Simulation summary

Q: What does transition-state theory on r2SCAN+rVV10 give for methoxo(methyl)bis(methylcyclopentadienyl)hafnium adsorbed on a full inhibitor layer of bis(dimethylamino)dimethylsilane (bound by SiMe2(NMe2)2 → SiC4H12N* + C2H6N*; 1.3 per nm²), less one molecule per cell, on bare W(110) surface (1.48 nm² cell) (remark: not checked against measurements; with estimated vibrations)?
A: The Arrhenius activation energy of molecular desorption (250 °C) is 2.13 eV, the log10 of the prefactor of molecular desorption in s⁻¹ (250 °C) is 22.1, the log10 of the rate constant of molecular desorption in s⁻¹ (150 °C) is -3.2, the log10 of the rate constant of molecular desorption in s⁻¹ (250 °C) is 1.6 and the log10 of the rate constant of molecular desorption in s⁻¹ (350 °C) is 4.9.